Calculated properties

Formula	Case	Theory	Remark	Result
amorphous SiO₂ surface with an OH density of 4.1 nm⁻²	reaction O-SiMe(OMe)2* + H2O → O-SiMe(OH)(OMe)* + MeOH (co-reactant's ligand exchange; following O-H* + SiMe(OMe)3 → O-SiMe(OMe)2* + MeOH; the grafted Si is bonded to one O of the surface), slab model with a 1.45 nm² lateral cell	ωB97M-V//r2SCAN+rVV10 with a CCSD(T) cluster correction	not checked against measurements; one patch of a glass that a learned potential made	E_ads of the unreacted molecule (negative = bound) -0.47 eV; reaction energy from separated reactants to separated products 0.24 eV; E(adsorbed products) − E(separated reactants), before desorption -0.20 eV; E_des (product) 0.44 eV
Si(111), with one H on each top Si atom	etch step H2O2(g) → H2O (near the surface, with no covalent bond to it) + O (on its neighbour Si and the site's own Si), with the surface's Si-Si (the named bond) parted (the first reaction of H2O2 near the Si-Si back bond of (*Si)3SiH), 1.15 nm² cell	RPBE//r2SCAN+rVV10	not checked against measurements	adsorption energy E_ads prior to reaction, with negative values for exothermic adsorption 0.16 eV; energy of the product relative to the separated reactants -3.65 eV